Calculated properties

C2H6N2O (P2_12_12_1) / r2SCAN+rVV10 / electron DOS effective mass: 1.3 mₑ / effective density of states in the conduction band at 300 K: 3.5e+19 per cm³ / energy separation to the next conduction band: 0.31 eV / valence-band hole effective mass: 5.3 mₑ / hole density-of-states effective mass: 7.7 mₑ / NV (300 K): 5.3e+20 per cm³
K2TiF5 (Pnma) / r2SCAN+U / heat of formation: -3.42 eV per atom
Ni3PdCu intermetallic (C2/m) / r2SCAN meta-GGA / average Ni Bader charge: 0.08 e / average Pd Bader charge: -0.36 e / average Cu Bader charge: 0.12 e
titanium phosphide (Ti3P2) (Pnma) / r2SCAN meta-GGA / V/N: 15.1 Å³ per atom
LiBH4 (Ama2) / r2SCAN meta-GGA / B 2p electron count per atom (filled states): 2.9 / boron 2p band centre (filled states only, valence band top at zero): -1.12 eV / H 1s electron count per atom (filled states): 1.0 / hydrogen 1s band centre (filled states only, valence band top at zero): -2.41 eV
vanadium molybdenum gallium carbide (VMo3Ga2C2) (P3m1) / r2SCAN meta-GGA / Ga 4p electron count per atom (filled states): 2.1 / centroid of the occupied Ga 4p PDOS (EF = 0): -3.68 eV / C 2p electron count per atom (filled states): 3.1 / centroid of the occupied C 2p PDOS (EF = 0): -5.50 eV
lithium europium arsenide (LiEuAs) (Pnma) / r2SCAN meta-GGA / μ_Eu: 6.86 μ_B / μ_As: -0.08 μ_B
Hf3Zr3CoAl2 intermetallic (P-62m) / r2SCAN meta-GGA / magnitude of the spin contribution to the cobalt magnetic moment in the presence of SOC: 0.12 μ_B / net spin magnetisation including spin-orbit coupling: 0.57 μB per formula unit